Crystal & System & Theory & Remark & Result \\
\hline
non-crystalline In-Zn oxide of metal composition In:Zn = 1:2 & O atom (bonded to 1 In and 2 Zn; 2.64 Å from the defect) at an O vacancy with two H 4.3 Å away (charge 0; as two H on metals; the missing O was bonded to 4 In; the metals nearest to the vacant site are In at 2.2 Å, In at 2.7 Å, In at 2.7 Å, In at 2.9 Å and Zn at 3.0 Å) & LAK on r2SCAN geometries & such values missed their lab check; a learned potential made the glass; includes a lasting rearrangement of the glass & ¹⁷O C_Q 3.81 MHz \\
Ga$_2$O$_3$ with an amorphous structure & O atom (bonded to 3 Ga at 1.83 to 1.99 Å), sample 7, generated by quenching, no defect introduced & r2SCAN with semicore states & such values missed their lab check; a learned potential made the glass & ¹⁷O C_Q 6.06 MHz \\
amorphous 10:1:1 indium-gallium-zinc oxide & O atom (bonded to 4 In; 3.24 Å from the defect) at an O vacancy (charge 0; the missing O was bonded to 4 In; nearest metals In at 1.7 Å, In at 2.0 Å, In at 2.5 Å, In at 2.9 Å and Zn at 3.7 Å) & LAK on r2SCAN geometries & such values missed their lab check; a learned potential made the glass & ¹⁷O C_Q 2.15 MHz \\
non-crystalline In-Zn oxide of metal composition In:Zn = 5:1 & O atom (bonded to 4 In; 3.17 Å from the defect) at an O vacancy holding two H (charge +2; as one H on metal and a hydroxyl; the missing O was bonded to 3 In; nearest metals In at 2.0 Å, In at 2.1 Å, In at 2.3 Å, Zn at 3.4 Å and In at 3.6 Å) & LAK on r2SCAN geometries & such values missed their lab check; a learned potential made the glass & ¹⁷O C_Q 1.61 MHz \\
low-density non-crystalline InGaZnO$_4$ (mass density 5.53 g/cm³) & O atom (bonded to 1 In, 1 Ga and 1 Zn; to 2 In and 1 Zn without the defect; 3.59 Å from the defect) at an O vacancy holding one H (charge -1; as H on metal; the missing O was bonded to 3 In and 1 Zn; nearest metals Zn at 2.1 Å, In at 2.3 Å, In at 2.5 Å, In at 2.5 Å and In at 2.8 Å) & r2SCAN & such values missed their lab check; a learned potential made the glass; it may ionize in a larger cell; metals trap two of the electrons, and in HSE06 such forms are almost never as stable as charge +1 & ¹⁷O C_Q 3.46 MHz; EFG asymmetry parameter η 0.71 \\
non-crystalline In-Ga oxide of metal composition In:Ga = 1:2 & O atom (bonded to 1 In and 2 Ga at 1.84 to 2.12 Å), sample 5, generated by quenching, no defect introduced & r2SCAN with semicore states & such values missed their lab check; a learned potential made the glass & ¹⁷O C_Q 5.01 MHz \\
amorphous In-Ga oxide (In:Ga = 1:1) & O atom (bonded to 3 In and 1 Ga at 1.88 to 2.56 Å), defect-free, quenched sample 7 & r2SCAN with semicore states & such values missed their lab check; a learned potential made the glass & ¹⁷O C_Q 3.71 MHz \\
amorphous 3:2:1 indium-gallium-zinc oxide & O atom (bonded to 2 In and 1 Zn; to 2 In and 2 Zn without the defect; 1.91 Å from the defect) at an O vacancy (charge +2; the missing O was bonded to 2 In and 1 Ga; nearest metals Ga at 2.3 Å, In at 2.5 Å, In at 2.6 Å, Zn at 2.9 Å and In at 3.1 Å) & HSE06 on r2SCAN geometries & such values missed their lab check; a learned potential made the glass; the sign means little, as η is near 1 & ¹⁷O C_Q -5.27 MHz \\
non-crystalline Ga-Zn oxide of metal composition Ga:Zn = 2:1 & O atom (bonded to 3 Ga; 3.20 Å from the defect) at interstitial H (charge -1; as H on metal; nearest metals Ga at 1.6 Å, Ga at 2.7 Å, Zn at 2.8 Å, Zn at 3.0 Å and Ga at 3.0 Å) & HSE06 on r2SCAN geometries & such values missed their lab check; a learned potential made the glass; usually not the lowest form at this charge; includes a lasting rearrangement of the glass & ¹⁷O C_Q 6.24 MHz \\
non-crystalline Ga-Zn oxide of metal composition Ga:Zn = 5:1 & O atom (bonded to 2 Ga and 1 Zn; 2.40 Å from the defect) at an O vacancy holding one H (charge -1; as H on metal; the missing O was bonded to 3 Ga and 1 Zn; nearest metals Ga at 1.6 Å, Ga at 1.7 Å, Ga at 2.3 Å, Zn at 2.6 Å and Ga at 3.4 Å) & LAK on r2SCAN geometries & such values missed their lab check; a learned potential made the glass; metals trap two of the electrons & ¹⁷O C_Q 4.46 MHz \\
amorphous In-Ga-Zn oxide (In:Ga:Zn = 2:3:1) & O atom (bonded to 1 In and 3 Ga; 3.08 Å from the defect) at interstitial H (charge +1; as a hydroxyl; nearest metals Zn at 2.5 Å, In at 2.7 Å, Zn at 2.7 Å, In at 2.8 Å and Ga at 3.1 Å) & LAK on r2SCAN geometries & such values missed their lab check; a learned potential made the glass; includes a lasting rearrangement of the glass & ¹⁷O C_Q -1.61 MHz \\
amorphous In-Ga-Zn oxide (In:Ga:Zn = 1:2:1) & O atom (bonded to 1 In, 2 Ga and 1 Zn at 2.00 to 2.19 Å), defect-free, quenched sample 5 & LAK on r2SCAN geometries & such values missed their lab check; a learned potential made the glass & ¹⁷O C_Q -1.50 MHz \\
amorphous In-Ga-Zn oxide (In:Ga:Zn = 4:1:1) & O atom (bonded to 1 In, 1 Ga and 1 Zn; to 2 In, 1 Ga and 1 Zn without the defect; 2.86 Å from the defect) at an O vacancy (charge +2; the missing O was bonded to 2 In and 1 Ga; nearest metals In at 2.5 Å, Ga at 2.6 Å, In at 2.6 Å, In at 3.2 Å and In at 3.5 Å) & r2SCAN & such values missed their lab check; a learned potential made the glass; the sign means little, as η is near 1 & ¹⁷O C_Q -4.26 MHz; EFG asymmetry parameter η 0.95 \\
non-crystalline In-Ga oxide of metal composition In:Ga = 1:5 & O atom (bonded to 1 In and 3 Ga at 1.86 to 2.60 Å), sample 3, generated by quenching, no defect introduced & LAK on r2SCAN geometries & such values missed their lab check; a learned potential made the glass; the sign means little, as η is near 1 & ¹⁷O C_Q 3.20 MHz \\
non-crystalline In-Zn oxide of metal composition In:Zn = 2:1 & O atom (bonded to 3 In; 3.58 Å from the defect) at an O vacancy (charge 0; the missing O was bonded to 4 In; nearest metals In at 1.7 Å, In at 2.4 Å, In at 2.5 Å, In at 2.8 Å and Zn at 3.7 Å) & HSE06 on r2SCAN geometries & such values missed their lab check; a learned potential made the glass; includes a lasting rearrangement of the glass & ¹⁷O C_Q 6.44 MHz \\
In$_2$O$_3$ with an amorphous structure & O atom (bonded to 3 In; 2.85 Å from the defect) at an O vacancy holding one H (charge +1; as H on metal; the missing O was bonded to 4 In; nearest metals In at 1.9 Å, In at 2.2 Å, In at 2.2 Å, In at 2.7 Å and In at 3.4 Å) & LAK on r2SCAN geometries & such values missed their lab check; a learned potential made the glass; the sign means little, as η is near 1 & ¹⁷O C_Q 4.12 MHz \\
non-crystalline Ga-Zn oxide of metal composition Ga:Zn = 1:2 & O atom (bonded to 1 Ga and 3 Zn; 2.72 Å from the defect) at interstitial H (charge -1; as H on metal; nearest metals Zn at 1.7 Å, Zn at 1.7 Å, Zn at 2.6 Å, Ga at 2.7 Å and Zn at 2.7 Å) & HSE06 on r2SCAN geometries & such values missed their lab check; a learned potential made the glass; usually not the lowest form at this charge & ¹⁷O C_Q 2.08 MHz \\
amorphous In-Ga-Zn oxide (In:Ga:Zn = 2:1:3) & O atom (bonded to 2 In and 2 Zn at 1.95 to 2.26 Å), defect-free, quenched sample 3 & LAK on r2SCAN geometries & such values missed their lab check; a learned potential made the glass & ¹⁷O C_Q -2.39 MHz \\
amorphous 1:3:6 indium-gallium-zinc oxide & O atom (bonded to 2 Ga and 1 Zn; 3.32 Å from the defect) at two interstitial H from a split H2 (charge 0; as one H on metal and a hydroxyl; the metals nearest to either H are Zn at 1.7 Å, Zn at 1.8 Å, Ga at 2.3 Å, Zn at 2.5 Å and In at 2.7 Å) & LAK on r2SCAN geometries & such values missed their lab check; a learned potential made the glass & ¹⁷O C_Q 5.00 MHz \\
non-crystalline In-Ga oxide of metal composition In:Ga = 2:1 & O atom (bonded to 3 In at 2.08 to 2.13 Å), sample 4, generated by quenching, no defect introduced & LAK on r2SCAN geometries & such values missed their lab check; a learned potential made the glass & ¹⁷O C_Q 3.26 MHz \\
amorphous In-Zn oxide (In:Zn = 1:5) & O atom (bonded to 2 In and 2 Zn; 3.17 Å from the defect) at an O vacancy holding one H (charge +1; as H on metal; the missing O was bonded to 2 In and 2 Zn; nearest metals Zn at 2.0 Å, In at 2.2 Å, Zn at 2.3 Å, In at 2.4 Å and In at 2.8 Å) & LAK on r2SCAN geometries & such values missed their lab check; a learned potential made the glass & ¹⁷O C_Q -2.33 MHz \\
amorphous 3:1:2 indium-gallium-zinc oxide & O atom (bonded to 1 In and 2 Ga; 3.18 Å from the defect) at an O vacancy holding one H (charge +1; as H on metal; the missing O was bonded to 1 In and 2 Zn; nearest metals Zn at 1.9 Å, Zn at 2.0 Å, In at 2.1 Å, In at 3.3 Å and Ga at 3.4 Å) & LAK on r2SCAN geometries & such values missed their lab check; a learned potential made the glass & ¹⁷O C_Q 4.79 MHz \\
amorphous 3:1:1 indium-gallium-zinc oxide & O atom (bonded to 4 In; 3.76 Å from the defect) at interstitial H (charge +1; as a hydroxyl; nearest metals Ga at 2.4 Å, In at 2.6 Å, Ga at 2.6 Å, In at 2.9 Å and In at 2.9 Å) & LAK on r2SCAN geometries & such values missed their lab check; a learned potential made the glass & ¹⁷O C_Q 1.20 MHz \\
amorphous 1:4:1 indium-gallium-zinc oxide & O atom (bonded to 1 In, 1 Ga and 2 Zn; 2.88 Å from the defect) at an O vacancy holding one H (charge -1; as H on metal; the missing O was bonded to 1 In, 1 Ga and 1 Zn; nearest metals Zn at 2.2 Å, Ga at 2.2 Å, In at 2.5 Å, Ga at 2.8 Å and Zn at 3.1 Å) & r2SCAN & such values missed their lab check; a learned potential made the glass; it may ionize in a larger cell; metals trap two of the electrons, and in HSE06 such forms are almost never as stable as charge +1 & ¹⁷O C_Q 2.03 MHz; EFG asymmetry parameter η 0.72 \\
non-crystalline Ga-Zn oxide of metal composition Ga:Zn = 1:5 & O atom (bonded to 1 Ga and 2 Zn; 3.68 Å from the defect) at an O vacancy (charge +2; the missing O was bonded to 1 Ga and 3 Zn; nearest metals Zn at 2.0 Å, Zn at 2.4 Å, Zn at 2.6 Å, Ga at 2.6 Å and Zn at 3.0 Å) & HSE06 on r2SCAN geometries & such values missed their lab check; a learned potential made the glass & ¹⁷O C_Q 3.49 MHz \\
amorphous 5:1:3 indium-gallium-zinc oxide & O atom (bonded to 2 In, 1 Ga and 1 Zn; to 2 In and 2 Zn without the defect; 2.61 Å from the defect) at an O vacancy holding one H (charge -1; as H on metal; the missing O was bonded to 2 In and 2 Zn; nearest metals In at 1.6 Å, In at 2.0 Å, Zn at 2.1 Å, Zn at 3.2 Å and Zn at 3.5 Å) & r2SCAN & such values missed their lab check; a learned potential made the glass; metals trap two of the electrons, and in HSE06 such forms are almost never as stable as charge +1 & ¹⁷O C_Q -1.53 MHz; EFG asymmetry parameter η 0.52 \\
amorphous 1:1:2 indium-gallium-zinc oxide & O atom (bonded to 1 Ga and 3 Zn; 3.10 Å from the defect) at an O vacancy (charge +2; the missing O was bonded to 2 Ga and 1 Zn; nearest metals Zn at 2.6 Å, Ga at 2.9 Å, Ga at 3.0 Å, Zn at 3.1 Å and Zn at 3.2 Å) & LAK on r2SCAN geometries & such values missed their lab check; a learned potential made the glass; includes a lasting rearrangement of the glass; the sign means little, as η is near 1 & ¹⁷O C_Q 3.02 MHz \\
non-crystalline Ga-Zn oxide of metal composition Ga:Zn = 1:1 & O atom (bonded to 2 Ga and 1 Zn; 2.88 Å from the defect) at an O vacancy holding one H (charge +1; as H on metal; the missing O was bonded to 1 Ga and 3 Zn; nearest metals Zn at 1.7 Å, Zn at 2.0 Å, Ga at 2.1 Å, Zn at 2.9 Å and Ga at 3.4 Å) & LAK on r2SCAN geometries & such values missed their lab check; a learned potential made the glass & ¹⁷O C_Q 5.07 MHz \\
non-crystalline In-Zn oxide of metal composition In:Zn = 1:1 & O atom (of a hydroxyl; neighbours In at 2.12 Å (which has 6 O), In at 2.18 Å (6 O); H at 1.007 Å; 1.01 Å from the defect) at interstitial H (charge -1; as a hydroxyl; nearest metals In at 2.5 Å, In at 2.7 Å, In at 2.8 Å, In at 2.8 Å and In at 3.1 Å) & r2SCAN & such values missed their lab check; a learned potential made the glass; it may ionize in a larger cell; metals trap two of the electrons, and in HSE06 such forms are almost never as stable as charge +1 & ¹⁷O C_Q 5.18 MHz; EFG asymmetry parameter η 0.44 \\
amorphous 2:1:2 indium-gallium-zinc oxide & O atom (bonded to 2 Ga and 1 Zn; 2.60 Å from the defect) at interstitial H (charge -1; as H on metal; nearest metals Ga at 1.7 Å, In at 1.8 Å, Zn at 3.0 Å, In at 3.0 Å and Zn at 3.1 Å) & LAK on r2SCAN geometries & such values missed their lab check; a learned potential made the glass; usually not the lowest form at this charge; includes a lasting rearrangement of the glass & ¹⁷O C_Q 4.02 MHz \\